Calculated properties

RPBE gives interstitial boron at the coincidence boundary between Al3Sc(111) and the Ta-terminated (0001) surface of WC-type TaN (Γ = 1/0.87 atoms/nm², 1:4 interface supercell, twisted by 0°, TaN lattice strained -1.6% and -1.6%) (remark: not checked against measurements; an idealized interface, with no sites tried inside the TaN) an E_seg at the most stable site, relative to a bulk Al3Sc interstitial site (negative = bound) of -0.76 eV. scalar-relativistic CCSD(T) predicts that an isolated pair of neutral Ca and Zn atoms (lowest electronic state found, head-on collision, by centre-of-mass energy) (remark: not checked against measurements; less sure, as one determinant describes the pair poorly) has an apsis of the collision at 10 eV of 1.643 Å, an apsis of the collision at 30 eV of 1.280 Å and an apsis of the collision at 3000 eV of 0.3483 Å.